Sr2PtAgN (P4/mmm) by r2SCAN meta-GGA -> electric field gradient Vzz at N 0.13 ×10²¹ V/m², EFG asymmetry parameter η at the N site 0.00, abs(CQ) for N 0.062 MHz, highest ν_NQR(N) 0.047 MHz
TiTaSnC (P-6m2, hexagonal) by r2SCAN meta-GGA -> electric field gradient Vzz at Ti 1.60 ×10²¹ V/m², EFG asymmetry parameter η at the Ti site 0.00, abs(CQ) for Ti 9.57 MHz, highest ν_NQR(Ti) 2.05 MHz, electric field gradient Vzz at Ta 8.92 ×10²¹ V/m², EFG asymmetry parameter η at the Ta site 0.00
MnCo2ZnC (P4/mmm, tetragonal) by r2SCAN meta-GGA -> unscreened plasma energy of the conduction electrons 4.21 eV, smallest eigenvalue of the unscreened plasma frequency tensor 3.30 eV, lowest plasmon frequency 16.50 eV, fraction of incident sunlight absorbed by an opaque specimen 47 %, visible transmittance T_vis at a film thickness of 10 nm 27 %, spectral extent of optical hyperbolicity 0.00 eV
FeSn(BO3)2 (P-1, triclinic) by r2SCAN+U -> average on-site plus induced spin moment μs per Fe 4 μB
Tb3CoGaS7 (P63, hexagonal) by r2SCAN meta-GGA -> Tb 5d orbital occupancy per atom 1.8, Co 3d orbital occupancy per atom 7.4, normalized first moment of the occupied Co 3d projected density of states about the VBM -2.48 eV, Ga 4s orbital occupancy per atom 0.9, normalized first moment of the occupied Ga 4s projected density of states about the VBM -8.03 eV, Ga 4p orbital occupancy per atom 1.7
TiCu6Zn5 (Cmmm, orthorhombic) by r2SCAN meta-GGA -> Re(ε) at 633 nm -9.4, ε2 at 633 nm 35
CsNaTlBr3 (P21/m, monoclinic) by r2SCAN+rVV10 shifted to the HSE06 gap -> n∞ 1.88, high-frequency dielectric constant 3.52, RI at 589 nm 1.94, long-wavelength birefringence 0.070, Δn(589 nm) 0.083, Abbe number 20
Li2SrThSe4 (P2/m, monoclinic) by r2SCAN+rVV10 -> volume 25.4 Å^3/atom
CsRb3Au6S5 (P31m, trigonal) by r2SCAN+rVV10 -> calculated min. direct gap (incl. SOC) 2.34 eV
NaSr3BiO6 (R-3c, rhombohedral) by r2SCAN meta-GGA -> C11 145 GPa, C12 63.7 GPa, C13 46.6 GPa, C33 178 GPa, C44 51.8 GPa, C14 2.2 GPa
K2WO2(P2O7) (C2/c, monoclinic) by r2SCAN meta-GGA -> average QTAIM atomic volume of K 20.5 Å^3, average QTAIM atomic volume of W 9.2 Å^3, average QTAIM atomic volume of P 2.8 Å^3, average QTAIM atomic volume of O 17.1 Å^3
TiPt5Si (P4/mmm, tetragonal) by r2SCAN meta-GGA -> Re(ε) at 633 nm 16, ε2 at 633 nm 32
SrPd2F6 (C2/m, monoclinic) by r2SCAN+rVV10 shifted to the HSE06 gap -> calculated offset of the absorption onset above the band gap 0.39 eV, absorption threshold for vertical transitions at α = 10 μm⁻¹ 2.94 eV, α_dir(589 nm) 0.00 per μm, theoretical maximum power conversion efficiency of a 0.5 μm thick solar cell from direct absorption 6.7 %
Sr2Fe(PO4)3 (C2/c, monoclinic) by r2SCAN+U -> incompressibility 65 GPa
SrCa2Zn2In2 (R-3m, rhombohedral) by r2SCAN meta-GGA -> volume 28.3 Å^3/atom
BaRuSn3 (I4mm, tetragonal) by r2SCAN meta-GGA -> density of states at the Fermi level with spin-orbit coupling 0.77 per eV per atom